DFT results

| formula | space group | system | experiment | theory | remark | result |
|---|---|---|---|---|---|---|
| gas-phase ion-pair formation e⁻ + Ru(C6H6)(cod) → Ru(C6H6)⁻ + cod⁺ + e⁻ | - | cod: 1,5-cyclooctadiene | - | PBE0-D3(BJ)//ωB97X-D3(BJ) | not checked against measurements | thermochemical onset at 0 K 11.51 eV |
| Ge4Se3S | P-1, no. 2 | C replacing S, an ordered alloy | - | DD-RSH-CAM | may be too deep; a less sure level | E(0/-) - E_VBM 0.19 eV; E_CBM - E(0/-) 1.24 eV |
| two-atom system of uncharged Y and Cd in free space | - | lowest electronic state found, classical scattering by the repulsive part of the potential, by centre-of-mass energy | - | scalar-relativistic CCSD(T) | not checked against measurements; less sure, as one determinant describes the pair poorly | transport cross section at 100 eV 5.08 Å²; transport cross section at 300 eV 3.17 Å²; transport cross section at 1000 eV 1.81 Å²; transport cross section at 3000 eV 0.956 Å² |
| amorphous SiO2 with 4.1 OH/nm² | - | reaction CF3C2H4SH → C3H4F3S* + H* (by S-H scission, opening one of the surface's Si-O bonds), 1.45 nm² cell | - | r2SCAN+rVV10 | one patch of a glass that a learned potential made; the slab has a lower form | H–O separation at the saddle point for the bond that forms 1.21 angstrom; S–Si separation at the saddle point for the bond that forms 2.47 angstrom; dTS(S–H) of the bond cleaved in the reaction 1.63 angstrom; dTS(O–Si) of the bond cleaved in the reaction 1.81 angstrom; lower bound on the imaginary frequency along the reaction coordinate at the transition state 958 cm^-1 |
| low-density amorphous InGaZnO4 (5.24 g/cm³) | - | O atom (bonded to 1 In, 1 Ga and 1 Zn; 3.97 Å from the defect) at an O vacancy holding one H (charge -1; as H on metal; the missing O was bonded to 2 Ga and 1 Zn; nearest metals Ga at 2.0 Å, Ga at 2.2 Å, In at 2.6 Å, Zn at 2.6 Å and Ga at 3.3 Å) | - | LAK on r2SCAN geometries | such values missed their lab check; a learned potential made the glass; it may ionize in a larger cell; metals trap two of the electrons, and in HSE06 such forms are almost never as stable as charge +1 | C_Q(¹⁷O) 4.41 MHz |
| CH2NH2* → CH2NH* + H* on the Al-terminated RuAl(100) surface | - | - | - | RPBE//rev-vdW-DF2 | not checked against measurements | ΔE_rxn (species adsorbed separately) 0.35 eV |
| GaAs model cluster Ga(OH)2(H2O)-AsH2 at the second transition state of its gallium–arsenic bond scission by H3PO4 in aqueous medium | - | 3 further explicit waters, etchant at 1 mol/L, a path on which the metal first binds the new group; at this point: 2 H transfers | - | B3LYP-D4/C-PCM | - | gallium–arsenic separation along the bond to the leaving group 2.431 angstrom; magnitude of the imaginary frequency ν‡ 1058 cm^-1 |
| InBi (indium monobismuthide) | P4/nmm, no. 129 | - | a = 5.015 Å (tetragonal PbO (B10) type, X-ray diffraction) | RPBE | without dispersion, so weakly bound layers or chains may lie too far apart | cell length a 5.012 angstrom; length of lattice vector c 5.198 angstrom |
| SiICH2CHCH2 on Ni-terminated δ-Ni2Si(100), indexed with b < a < c | - | - | - | rev-vdW-DF2 | - | d(Si–I) in the adsorbate 2.70 angstrom |
| wurtzite Al0.67Sc0.33N with Ti on 2.08% of the cation sites and C on 2.08% of the anion sites | - | stress-free, one quasi-random Al31Sc16TiCN47 cell, uniform polarization reversal through the layered hexagonal structure | - | r2SCAN+rVV10 | not checked against measurements | switching barrier Eb 75.8 meV per formula unit; energy difference between the reversed and initial states at fixed dopant positions 1.9 meV per formula unit; ½ΔP on switching, c-axis component 108.1 μC cm⁻² |
| reaction CF3CHFCF3(g) + e⁻ → CF3CHF⁻(g) + CF3⁺(g) + e⁻ | - | parent molecule: 1,1,1,2,3,3,3-heptafluoropropane | - | ωB97M-V//ωB97X-D3(BJ) | not checked against measurements | thermochemical onset at 0 K 11.40 eV |
| freestanding Hf0.5Zr0.5O2 membrane with (110) faces and 4 cation layers, derived from the tetragonal P42/nmc polymorph | - | indexed on a 3.6 × 3.6 × 5.2 Å cell, Hf and Zr in alternate planes, in-plane lattice relaxed, with areas as cut, bare, held to its symmetry | - | r2SCAN+rVV10 | not checked against measurements; keeps its phase only while its symmetry is held; the k-mesh can miss a band edge | electron affinity measured from the bulk EC to the mean of the two surface vacuum levels 3.57 eV |
| first transition state in the aqueous cleavage of the Si-N bond of Si(NH2)2F-NHSiH3 (a cluster model of silicon nitride) by F⁻ | - | 3 further explicit waters, etchant at 1 mol/L, associative path; at this point: Si-O forms and H transfer | - | ωB97M-V/SMD//B3LYP-D4 | - | bond order (Wiberg) of the Si–N linkage to the departing fragment 0.72; q_IAO(central Si) 1.80 e; partial charge on the leaving nitrogen from intrinsic atomic orbital analysis -1.20 e; Wiberg bond order (WBO) of the forming silicon–oxygen bond 0.26 |
| Ir | Fm-3m | Ti-O pair (Ti on Ir's site and O off-centre on a vacant Ir site), 108-site supercell, 1.87 Å apart, on lattice sites 2.72 Å apart, sharing 2 host neighbours, O beside 2 Ir | - | r2SCAN meta-GGA | - | nearest O–Ir separation 2.02 angstrom; off-center displacement of O 1.15 angstrom |
| Au at an Ta site in a-Ta50N32O18 | - | mean over sites | - | RPBE on r2SCAN geometries | not checked against measurements; a learned potential made the glass; only 1 site gave a value; sites were chosen for an easy hop of the host's atom | difference in vacancy-mediated diffusion activation energy from Ta self-diffusion, taken as barrier difference less vacancy binding energy 0.19 eV |
| beta-trisilicon tetranitride | - | Mg-vacancy pair (Mg_Si–V_N), on the N site with 3 Si neighbours at a mean 1.73 Å, net spin 0 μB at charge +1 and 1 μB at charge 0 | - | HISS | one charge is never the lowest (negative U); such values missed their lab check | emission linewidth at 0 K for electron capture by the +1 charge state 0.64 eV |
| clean Ru(0001) | - | reaction Ru(C6H6)(chd) → Ru(chd)* + C6H6* (Ru(C6H6)(chd) = (benzene)(1,3-cyclohexadiene)ruthenium), 1.01 nm² cell | - | r2SCAN+rVV10 | crowded by its periodic images; the saddle covers only part of the step | smallest of the 6 scissile ruthenium–carbon bond distances at the transition state 3.04 angstrom; longest ruthenium–carbon distance in the transition state among the 6 such bonds broken in the reaction 5.39 angstrom; lower bound on the imaginary frequency along the reaction coordinate at the transition state 102 cm^-1 |
| gas-phase dissociation P(OMe)2⁻ → P(OMe) + OCH3⁻ | - | - | - | ωB97M-V//ωB97X-D3(BJ) | not checked against measurements | dissociation energy at 0 K 2.75 eV |
| HfO2 (hafnium(IV) oxide) | P2_1/c, no. 14 | baddeleyite structure, axes a < b < c, β = 100°, in tension along [100], other stresses relaxed | - | GGA-PBEsol | - | true stress in tension at 1% strain 2.30 GPa; true stress in tension at 2.5% strain 5.91 GPa; true stress in tension at 5% strain 12.2 GPa; true stress in tension at 7.5% strain 18.2 GPa; true stress in tension at 8.8% strain 21.1 GPa; true stress in tension at 10% strain 23.9 GPa |
| Si (elemental silicon) | - | Bi-H pair (Bi_Si–H_i), in its lowest form at each charge | - | HSE06 hybrid DFT | - | V_rel (q = 0) 16.5 Å³; rate of change of formation energy with (001) in-plane biaxial tensile strain at charge 0 -127 meV/%; strain sensitivity of the defect formation energy under [110] uniaxial tensile stress, signed minimum over orientations (q = 0) -67 meV/%; strain derivative of the defect formation energy for uniaxial stress along [110] (tensile strain positive), charge state 0, maximum over defect orientations -52 meV/% |
| the transition state in the aqueous oxidation of the Si-Si bond of SiH3-SiH3 (a cluster model of silicon) by H2O2 with HCl | - | 3 further explicit waters, etchant at 1 mol/L, its parts already together, one-step oxidation; at this point: 2 Si-O bonds form, Si-Si breaks, O-O breaks and H transfer | - | B3LYP-D4/C-PCM | - | Si–Si distance to the leaving group 2.446 angstrom; magnitude of the imaginary frequency ν‡ 623 cm^-1; length of the forming Si–O bond 2.616 angstrom; attack angle relative to the bond to the leaving group 49 deg |
| O interstitial in an amorphous In-Zn mixed oxide (In:Zn = 1:3 by moles of metal) | - | charge -2, as an oxide ion, with O bonded to Zn at 1.91 Å, Zn at 1.96 Å, Zn at 2.00 Å, Zn at 2.39 Å | - | r2SCAN meta-GGA | a learned potential made the glass | largest harmonic vibrational wavenumber with only the defect atoms free to move 513 cm^-1; net charge on that O (Bader partitioning) -1.28 e |
| zinc-blende boron monophosphide | F-43m, no. 216 | - | - | r2SCAN + Boltzmann transport (3- and 4-phonon scattering) | only informally compared with measurements | isotopically pure lattice thermal conductivity at 300 K 527 W/(m·K) |
| IrSi | Pnma | free-standing 0.95 nm diameter [100] nanowire, 28 atoms per repeat, as Ir14Si14 | - | r2SCAN meta-GGA | this method missed its lab check on elements' work functions | electron work function 4.99 eV |
| gaseous YCl2(OiPr) | - | name: dichloro(isopropoxo)yttrium | - | ωB97M-V without VV10//ωB97X-D3(BJ) | - | total dipole moment 3.43 D |
| clean Pt(111) | - | one impact of a neutral 14.3 eV Xe atom, incident at 45° from the normal, on a line that passes 1.34 Å from Pt at the top and 1.03 Å from Pt at the top, slab at 0 K, depths below the host's highest atom, negative above it | - | r2SCAN molecular dynamics | one trajectory, not a mean | potential energy gain after 1.3 fs -0.06 eV; potential energy gain after 16.5 fs -0.10 eV; potential energy gain after 30.6 fs -0.13 eV; potential energy gain after 44.7 fs -0.04 eV; potential energy gain after 59 fs 0.40 eV; potential energy gain after 73.6 fs 1.50 eV |
| A-type lanthanum sesquioxide | - | O vacancy, charge -2, spin 1, on the O site with 4 La at a mean 2.39 Å, about C3v symmetry, nucleus: O with 4 La at 2.35 to 2.48 Å, 7.78 Å from the atom with the most spin | - | HSE06 hybrid DFT | - | isotropic ¹⁷O hyperfine constant A_iso 2.42 MHz; ¹⁷O anisotropic HFCC A_aniso (A∥ = A_iso + 2A_aniso) 0.17 MHz; electric quadrupole interaction constant eQV_zz/h of O-17 -0.54 MHz; asymmetry parameter of the electric-field-gradient (EFG) tensor 0.00; spin density integrated over the atom's Voronoi cell -0.003 electrons; integrated s spin density inside the atomic PAW sphere -0.001 electrons |
| an adlayer of N(CH3)2 on Mo(110) | - | 1.12 nm² cell | - | rev-vdW-DF2 | a forced packing, past saturation | work function Φ at 6.2 nm⁻² 2.88 eV; average Bader charge per adsorbate at a coverage of 6.2 nm⁻² -0.56 e |
| 2H-moly disulfide | P6_3/mmc, no. 194 | Mo vacancy, net spin 0 μB at charge 0 and 1 μB at charge -1 | - | DD-r2SCAN | the spin is unsure; may be a broken-symmetry spin state; such barriers missed their lab check, and real ones can be far lower | ΔEb for h⁺ capture (Marcus), initial charge state -1 0.30 eV |
| gaseous Li(allyl) | - | name: (allyl)lithium | - | r2SCAN-D4//ωB97X-D3(BJ) | not checked against measurements | ionisation energy (vertical) 6.73 eV; adiabatic ionization potential 6.34 eV |
| clean Al(111) | - | reaction HfCl4 → HfCl3* + Cl* (dissociative adsorption), 1.10 nm² cell | - | r2SCAN+rVV10 | - | ZPE(TS) − ZPE(adsorbed state) -0.01 eV; zero-point energy correction to the transition-state energy relative to the separated reactants 0.00 eV; zero-point energy correction to the adsorption energy before reaction 0.00 eV; zero-point energy correction to the reaction energy from the separated reactants to the product 0.00 eV |
| adatom of aluminum on Al3Lu(100) (AuCu3 structure type) with both Al and Lu in the top layer | - | ideal cut, lowest-energy termination | - | RPBE + transition-state theory with r2SCAN vibrations | the same calculation in r2SCAN missed its lab check on pure metals' adatoms | log10 of the defect diffusion coefficient in cm²/s at 300 °C -4.4; log10 [δ_sD_s (cm³/s)], 100 °C, stoichiometric compound -24.5; log10 [δ_sD_s (cm³/s)], 300 °C, stoichiometric compound -19.4; log10 [δ_sD_s (cm³/s)], 400 °C, stoichiometric compound -18.0 |